{"formula": "ZnBe2Te3", "sg": "Cc", "xc": "HSE06", "birefringence Δn (λ = 248 nm, HSE06 bands)": 0.085, "n(248 nm, HSE06)": 3.98}
{"formula": "Sc4Ge3", "sg": "I-43d", "case": "temperature: 300, mass of: Ge, mass: 45.0", "xc": "Boltzmann equation in the hybrid HSE06, with Ge's mass set to 45", "remark": "without scattering by electrons; metallic, and in good metals electrons carry most of the heat; the lattice part leaves out scattering by electrons, so may be too high", "HSE06 Boltzmann-transport mean phonon thermal conductivity at 300 K with mass substitution on one element [W m⁻¹ K⁻¹]": 6.85, "lattice thermal conductivity along the most conductive direction at 300 K from the Boltzmann transport equation (HSE06, atomic mass of one element changed) [W m⁻¹ K⁻¹]": 6.85, "smallest eigenvalue of κ_lat (HSE06, phonon BTE, T = 300 K, one element's mass altered) [W m⁻¹ K⁻¹]": 6.85, "phonon thermal conductivity anisotropy (highest/lowest direction) at 300 K from the Boltzmann equation in HSE06, with mass substitution on one element": 1.00, "average isotopically pure lattice thermal conductivity at 300 K (BTE, HSE06, atomic mass of one element changed) [W m⁻¹ K⁻¹]": 7.05, "κ_lat(300 K) along the a axis from the BTE with HSE06 force constants and mass substitution on one element [W m⁻¹ K⁻¹]": 6.85}
{"formula": "BaRuTeO6", "sg": "P312", "xc": "r²SCAN", "ΔE_f [eV per atom]": -1.7}
{"formula": "YSc(BO3)2", "sg": "R-3", "xc": "r2SCAN+rVV10", "ρ [g/cm^3]": 3.86, "decomposition energy ΔE_d (compound minus competing phases) [meV per atom]": 15, "E_coh [eV per atom]": 7.18}
{"formula": "La7Pb3O2", "sg": "Cmmm", "xc": "r²SCAN", "average volume per atom [Å^3/atom]": 27}
{"formula": "ZnNb2SbTe3", "sg": "Pm", "xc": "r2SCAN+rVV10", "magnetization M [μ_B/atom]": 0.0}
{"formula": "Hf2B3", "sg": "Cmcm", "xc": "Eliashberg theory (on r2SCAN's linear response, with PBEsol's spin-orbit correction)", "Sommerfeld constant from r2SCAN with any spin-orbit coupling correction included [mJ/(mol K²)]": 3.11, "anisotropic Eliashberg Tc with the r2SCAN functional (incl. SOC correction, if any) [K]": 0.0, "electron-phonon mass enhancement parameter λ": 0.25, "superconducting critical temperature T_c from the isotropic Eliashberg equations [K]": 0.0, "r2SCAN λ⟨ω²⟩ with spin-orbit correction where applied [meV²]": 573, "r2SCAN logarithmically averaged phonon energy ħω_log, with the spin-orbit coupling correction if any [meV]": 32.2}
{"formula": "CdWN2", "sg": "P63/mmc", "xc": "r²SCAN", "cutoff MFP giving half of the total lattice thermal conductivity at 300 K by the BTE with the r2SCAN meta-GGA [nm]": 109.0, "four-phonon contribution to the total scattering rate of heat-carrying phonons at 300 K (BTE, r2SCAN) [%]": 9.1, "κ_L/κ_L,bulk for a grain size of 50 nm (r2SCAN, 300 K) [%]": 38.9}
{"formula": "Sr2FeTaO6", "sg": "P21/c", "xc": "r2SCAN+U", "phonon mean free path at 50% cumulative lattice thermal conductivity at 300 K (BTE, r2SCAN+U) [nm]": 4.1, "four-phonon scattering fraction for heat-carrying modes at 300 K from the Boltzmann transport equation with r2SCAN+U [%]": 14.7}
{"formula": "CuHg2GaS4", "sg": "I-4", "xc": "Boltzmann equation in the hybrid HSE06", "proportion of lattice thermal conductivity due to interband phonon tunnelling at 300 K (Boltzmann transport, HSE06) [%]": 7.14, "ratio of maximum to minimum directional lattice thermal conductivity at 300 K from the Boltzmann transport equation with HSE06": 1.13, "κ_L along the lowest-κ_L direction (HSE06, 300 K) [W m⁻¹ K⁻¹]": 1.32, "average phonon linewidth-to-frequency ratio at 300 K from the Boltzmann transport equation with HSE06 [%]": 3.59, "mean phonon thermal conductivity at 300 K from Boltzmann transport with the HSE06 hybrid functional [W m⁻¹ K⁻¹]": 1.43}
{"formula": "Mg4CdSe5", "sg": "P3m1", "xc": "r2SCAN+rVV10, an upper bound", "E_nonpolar − E_polar [meV per atom]": 55.6, "polarisation switching energy barrier E_b [meV per atom]": 57.6}
{"formula": "Ho3CrO6 (21-31) surface", "sg": "R-3", "xc": "r²SCAN", "remark": "may be polar", "surface energy σ [J/m²]": 1.5}
{"formula": "wolframite-type NiMoO4", "sg": "P2/c", "xc": "r2SCAN+U", "average volume per atom [Å^3/atom]": 11}
{"formula": "Zn2GeSiN4", "sg": "Pmn21", "xc": "Slack's formula on r2SCAN's elastic constants", "lattice thermal conductivity at 300 K from the Slack model [W m⁻¹ K⁻¹]": 15.8}
{"formula": "CaGdSb", "sg": "I4/mmm", "xc": "r²SCAN", "ΔE_f [eV per atom]": -1.0}
{"formula": "Tl3AsSe4", "sg": "Pnma", "xc": "r²SCAN", "modulus of rigidity (G) [GPa]": 6, "Young's modulus of elasticity [GPa]": 17}